Simulation summary

NbSi2 in P6222, free-standing 0.48 nm diameter [0001] nanowire, 8 atoms per repeat, as Nb3Si5 / PBEsol on rescaled r2SCAN geometries (remark: partly reconstructed from the ideal cut) / electronic density of states at the Fermi energy, N(EF): 0.313 states/(eV atom)
Ir in Fm-3m, randomly placed Nb atoms on Ir sites, 2.9 per 100 lattice sites / PBEsol / electronic density of states at the Fermi energy, N(EF): 0.88 states/(eV atom)
Cu in Fm-3m, randomly placed Co atoms on Cu sites, 12.0 per 100 lattice sites, begun with parallel moments / PBEsol (remark: from only two cells) / electronic density of states at the Fermi energy, N(EF): 0.56 states/(eV atom)
Ru (ruthenium metal) in No. 194, randomly placed Ta atoms on Ru sites, N_defects/N_sites = 12.0/100 / r2SCAN on PBEsol geometries / electronic density of states at the Fermi energy, N(EF): 0.77 states/(eV atom)